Calculated properties

CdCaF4 (P4/mmm) / DFT (r2SCAN) / computed band gap 4.95 eV
Hf5Si3N (P63/mcm) / DFT (r2SCAN) / net magnetic moment 0.00 μB/atom
V2Ce3N7 (I4/mmm) / DFT (r2SCAN) / shear modulus 94 GPa / Young's modulus 247 GPa
CoNiAl2 (P4/mmm), no spin / DFT (r2SCAN) / computed band gap 0.00 eV
VCrRb2Cl6 (C2/m), element: V / PBEsol+U+V / mean U by linear response 5.20 eV / mean V to the ligands by linear response 0.22 eV / d share of the valence-band top by PBEsol+U+V 41 %
Ni4La3CaO12 (Im-3) / DFT (r2SCAN) / volume 10.9 Å³/atom
AmFeO3 (Pnma) / r²SCAN+U / computed least direct gap 0.44 eV
AuAgBr4 (I4/mcm) / rev-vdW-DF2 / density 6.34 g/cm³ / energy above competing phases 69 meV/atom